Calculated properties

As3 P1 Sc4 (Cmmm), uniaxial [010] strain of +1.5% / PBEsol (remark: without LO-TO splitting) / highest Γ-point phonon frequency 299 cm-1
Cd1 S1 Se1 Zn1 (P3m1), (0001) plane strained biaxially by -2.4%, remaining dimensions unchanged / Stillinger-Weber (force field) (remark: without LO-TO splitting) / highest Γ-point phonon frequency 442 cm-1
In3 S2 Se2 (C2/m), (001) plane strained biaxially by -4.5%, remaining dimensions unchanged / r2SCAN (remark: without LO-TO splitting) / highest Γ-point phonon frequency 270 cm-1
In1 Pd3 (Pm-3m), uniaxial [110] strain of +0.8% / PBEsol (remark: without LO-TO splitting) / highest Γ-point phonon frequency 205 cm-1
MgSnAsSb (R3m) / SevenNet-l3i5 (machine-learned potential) (remark: without LO-TO splitting) / highest Γ-point phonon frequency 259 cm-1
Cl4 Fr2 Ge1 (I4/mmm) / HSE06 (remark: without LO-TO splitting) / highest Γ-point phonon frequency 183 cm-1
2H-ScCuO2 (P6_3/mmc) / r2SCAN+D3(BJ)-ATM (remark: without LO-TO splitting) / highest Γ-point phonon frequency 752 cm-1
B2 Ni1 Re1 (Amm2) / HSEsol (remark: without LO-TO splitting) / highest Γ-point phonon frequency 714 cm-1